Mn₂Na₄O₁₀RhSc₃ [P3m1] / r2SCAN / bulk modulus: 117 GPa
TaVMn2Sb2 [P-4m2] / r2SCAN / bulk modulus: 97 GPa
LiO₆OsSr₃ [R-3c] / r2SCAN / bulk modulus: 106 GPa
CoFeRu₂Sb₂Sc₂ [P-4m2] / r2SCAN / bulk modulus: 164 GPa
F₂LiO₂V₂ [I4₁md] / r2SCAN+U / bulk modulus: 81 GPa
N₁₆Sr₈Ti₇V [P4mm] / r2SCAN / bulk modulus: 131 GPa
Mn2FeIr [P4/mmm] / r2SCAN / bulk modulus: 159 GPa
Ge₅Mn₆SiTa₃Ti₃ [P-62m] / r2SCAN / bulk modulus: 144 GPa
KMgSb [P4/nmm] / r2SCAN+rVV10 / bulk modulus: 27 GPa
CoMn₃ [Immm] / r2SCAN / bulk modulus: 113 GPa
antiperovskite Ca₃OSn / r2SCAN+rVV10 / bulk modulus: 62 GPa
AcCo₂Ni₃ [Pmma] / r2SCAN / bulk modulus: 110 GPa